We ran r2SCAN on Ga3TiV2 (Cmmm) (-1.2% uniaxial strain along [010]) and found that its density of states within about 0.2 eV of the Fermi energy is 0.484 states/eV per atom, its E_strain is 0.732 meV atom⁻¹ and its σ_uniaxial (tensile > 0) is -1.319 GPa.
When AsNbPTa (Imm2) is calculated with rSCAN, the density of states within about 0.2 eV of the Fermi energy is 0.131 states/eV per atom.